| formula | system | functional | remark | result |
|---|---|---|---|---|
| GaN(0001), with OH on three in four of the top Ga atoms and H2O on the rest | recoil ejection of H2O from the surface, kick along the outward normal to the group H2O as a whole, which has 1 O-Ga bond to the surface and whose O lies 0.52 Å below the highest atom, 1.05 nm² cell at 0 K, one trajectory after a recoil of 2.574 eV | r²SCAN molecular dynamics | may be off, as the trajectory didn't conserve energy well | rise of the H2O (at 10.3 fs) 0.51 Å; rise of the H2O (at 23.8 fs) 1.04 Å; rise of the H2O (at 38.8 fs) 1.53 Å; rise of the H2O (at 56.8 fs) 2.04 Å; rise of the H2O (at 76.3 fs) 2.52 Å |
| amorphous HfO2 with 6.7 OH per nm², then modified (added HCl: 0.8 per nm²) | recoil ejection of H2O from the surface, 1.19 nm² cell, 0 K, one simulation of a 1.911 eV kick along the outward normal to the whole H2O unit, which is anchored by 1 O-Hf bond and whose O sits 0.73 Å below the top atom | r²SCAN molecular dynamics | may be off, as the trajectory didn't conserve energy well; a learned potential made the glass | rise of the H2O (at 11.8 fs) 0.50 Å; rise of the H2O (at 26.8 fs) 1.01 Å; rise of the H2O (at 46.3 fs) 1.53 Å; rise of the H2O (at 68.8 fs) 2.01 Å; rise of the H2O (at 95.8 fs) 2.50 Å; rise of the H2O (at 127.3 fs) 3.00 Å |